[DFT (PBEsol)] CeIr₂P₂ (I4/mmm, #139), keeping the CeNi₂P₂ lattice (remark: doubtful): density of states within about 0.2 eV of the Fermi energy = 0.663 states/eV per atom
[revTPSS] Nb4InGaC2 (P-6m2): density of states within about 0.2 eV of the Fermi energy = 0.433 states/eV per atom
[optB88-vdW] NiAg₂Sn₄ (C2/m, #12): density of states within about 0.2 eV of the Fermi energy = 0.390 states/eV per atom
[DFT (PBEsol)] Co4PdCu (P-6), on the lattice of Co4NiCu: density of states within about 0.2 eV of the Fermi energy = 0.866 states/eV per atom, spin polarisation in the vicinity of the Fermi level = -68.49 %, maximum spin magnetic moment on a single atom = 1.652 μ_B, magnetocrystalline anisotropy energy (MAE, easy axis positive) = 0.030 meV atom⁻¹, MCA energy density (+ easy axis, − easy plane) = 0.459 MJ/m³, M_orb for the most magnetic atomic species = 0.062 μ_B
[SOGGA] K2TaAlO6 (Fm-3m), -4.5% uniaxial strain along [001]: density of states within about 0.2 eV of the Fermi energy = 0.603 states/eV per atom, energy difference ΔE with respect to the unstrained lattice = 24.19 meV atom⁻¹, σ (uniaxial, tension positive) = -15.49 GPa
[r2SCAN meta-GGA] Cr₂Ru₃Ga (P4/mmm, #123): density of states within about 0.2 eV of the Fermi energy = 0.839 states/eV per atom, spin polarisation in the vicinity of the Fermi level = 87.18 %, maximum spin magnetic moment on a single atom = 2.026 μ_B
[DFT (PBEsol)] MoPd₈ (I4/mmm, #139) (remark: doubtful: the average over energy may be far from the value at the Fermi level itself, and can even change the other way): density of states within about 0.2 eV of the Fermi energy = 0.881 states/eV per atom
[r2SCAN meta-GGA] Cu₅Fe (Cmmm, #65) (remark: doubtful: two programs disagree under PBEsol): density of states within about 0.2 eV of the Fermi energy = 0.483 states/eV per atom, maximum spin magnetic moment on a single atom = 3.126 μ_B